We ran one-shot HSE06 on r2SCAN+rVV10 orbitals and geometries on an isolated slab with 6 metal-atom layers built from bulk P42/nmc ZrO2 in the (101) orientation (indexed on a 3.6 × 3.6 × 5.2 Å cell, with 2 H2O taken up on each face, doped with 1 Al for Zr and 1 interstitial H per 45 Å² cell, dopants in the second cation layer) (remark: the same calculation in r2SCAN+rVV10 missed its lab check; the doped film is only metastable with the dopants in the middle) and found that its segregation energy relative to the film center (negative = favorable) is -0.581 eV per Al.